DFT results

We ran DFT (r2SCAN) on TiZnGa2 [P4/mmm] and found that its modulus of rigidity is 77 GPa and its tensile modulus is 190 GPa. We ran r2SCAN+rVV10 on In2Ga7AlAs10 [P1] and found that its modulus of rigidity is 42 GPa and its tensile modulus is 105 GPa. We ran DFT (PBEsol) on Ta2MoHg [P4/nmm] and found that its formation enthalpy is 0.2 eV per atom. When Zr6Pd16Si7 [R3m] is calculated with DFT (r2SCAN), the formation enthalpy is -0.7 eV per atom.